Simulation summary

trigonal Fe7Co2(10-10) (P-3m1), film thickness 13.7 Å
functional: DFT-HSE06
density of states within about 0.2 eV of the Fermi level: 0.250 states/eV per atom
spin polarisation near the Fermi level: -40.84 %
largest spin moment on one atom: 3.248 μB

LaScIn (P4/nmm)
functional: PET-OMAD-S (machine-learned potential)
remark: without LO-TO splitting
highest zone-center phonon: 198 cm⁻¹

Ga2Al5As7 (Imm2), neutral O interstitial, 28-atom cell
functional: GW (G0W0 from PBEsol)
computed widest gap near the Fermi level: 1.837 eV
computed gap between filled and empty levels: 1.837 eV

orthorhombic CN (Pnnm), substitutional Se on the N site, substituted fraction x = 1/32
functional: r2SCAN+D3(BJ)
remark: doubtful: it includes the strain energy of another functional's geometry
substitution energy: 9.2 eV

triclinic CaPdZn11 (P-1), neutral Zn monovacancy (site 6 of 7), 26-atom cell, chemical potentials of the pure elements
functional: OFR2
remark: doubtful: it includes the strain energy of another functional's geometry
formation energy: 0.8 eV

tetragonal RbO8 (P4/mmm), neutral H in an interstitial position, O-rich environment, 36 atoms per supercell
functional: rVV10
remark: doubtful: a missing or small moment may come from starting with too little spin, or none
formation energy: 2.6 eV

monoclinic Hf3TiS4Se4 (Cm), atomically thin sheet, 1-layer
functional: rVV10
electron affinity: 5.5 eV

trigonal GeP (P-3m1), atomically thin sheet, 3-layer
functional: rev-vdW-DF2
mean distance to the nearest neighbour: 2.369 Å
height between the outermost atoms: 18.70 Å
mean spacing of the layers: 7.060 Å

beta-Y2Si2O7 (C2/m), substitutional Ru on the Si site, 25% Ru-doped
functional: DFT (LDA)
remark: doubtful
computed widest gap near the Fermi level: 2.131 eV

tetragonal Ti8In (I4/mmm)
functional: vdW-DF-C09
remark: doubtful: it includes the strain energy of another functional's geometry
formation energy: 0.0 eV per atom

orthorhombic Ti3Co2Si3 (Cmcm)
functional: r2SCAN+rVV10
density of states within about 0.4 eV of the Fermi level: 0.731 states/eV per atom

tetragonal LaAuAl5Ga (P4mm)
functional: r2SCAN-L
density of states within about 0.4 eV of the Fermi level: 0.275 states/eV per atom

hexagonal BaCu2Si(11-20) (P63/mmc), film thickness 10.3 Å
functional: DFT (LDA)
remark: doubtful
density of states within about 0.2 eV of the Fermi level: 0.353 states/eV per atom

trigonal TaW3S3Se5 (P3m1), neutral H in an interstitial position, 36-atom cell, chemical potentials of the pure elements
functional: r2SCAN+D3(BJ)
formation energy: -0.8 eV

monoclinic Tl3SeF (P21/m)
functional: BEEF-vdW
electron effective mass: 0.28 electron masses

monoclinic Ca6Ge2O (P21/c), substitutional S on the O site, substituted fraction x = 1/4
functional: DFT-PBEsol
computed widest gap near the Fermi level: 0.223 eV
computed gap between filled and empty levels: 0.223 eV

orthorhombic In6NP5 (Pmm2), substitutional Fe on the In site (site 4 of 4), substituted fraction x = 1/12
functional: DFT-r2SCAN
remark: doubtful: the moment doesn't fit the electron count, so bands are partly filled on this k-mesh
net spin moment of the cell: 4.886 μB
largest spin moment on one atom: 3.538 μB

monoclinic In4AlAs3Sb2(010) (Cm), film thickness 6.5 Å
functional: DFT-PBEsol
ionization energy: 4.9 eV

hexagonal CsMo3Te3(10-10) (P63/m), film thickness 8.7 Å
functional: rev-vdW-DF2
remark: doubtful
work function: 2.9 eV

monoclinic RbCrSnSe4 (Pm)
functional: DFT-r2SCAN
largest spin moment on one atom: 3.047 μB

tetragonal BaSrCa2Te8 (P422)
functional: DFT-HSE06
formation energy: -1.3 eV per atom

MnNi5Se8 (I-4m2), Fe substituting for Ni (6-fold site), 1 in 10
functional: PBEsol+DMFT
largest lasting moment of a d shell in the paramagnet: 3.086 μB
largest instantaneous moment of a d shell: 3.406 μB

Hf3S2SeTe3 (P31m), sheet, 3 layers
functional: rVV10
density of states within about 0.2 eV of the Fermi level: 0.213 states/eV per atom

hexagonal Nb2V3Rh (P63/mmc)
functional: HISS
density of states within about 0.4 eV of the Fermi level: 0.656 states/eV per atom